Simulation summary

1. slab model of the orthorhombic Pca21 ZrO2 (101) surface (free-standing, 8 cation layers), polar axis: c, adsorbate: O as peroxide, atoms added per face per cell: 1, cell area: 37 Å²: r2SCAN on r2SCAN+rVV10 geometries (remark: not checked against measurements; includes the effect of the field from its faces' net charge; it may have no barrier to the lower form; only metastable) slab energy in excess of the bulk crystal and free O2 at 0 K, divided by the total area of both surfaces 1.892 J m⁻², relative energy (references: bulk monoclinic P21/c and free O2, 0 K) 597.5 meV per cation
2. a free-standing (111) film of 5 cation layers cut from polar orthorhombic (Pca21) HfO2, polar axis c, with 4 × (O added as a peroxide) on each face per 45 Å² cell: r2SCAN+rVV10 (remark: not checked against measurements; the relaxation didn't fully converge; unsure, as the film's gap is nearly or fully closed in r2SCAN+rVV10; without spin, though a triplet is lower in r2SCAN+rVV10; includes the effect of the field from its faces' net charge) slab energy in excess of the bulk crystal and free O2 at 0 K, divided by the total area of both surfaces 2.410 J m⁻², relative energy (references: bulk monoclinic P21/c and free O2, 0 K) 720.4 meV per cation, peroxide formation energy per added O, referenced to the clean slab and O2 (negative = exothermic) 0.453 eV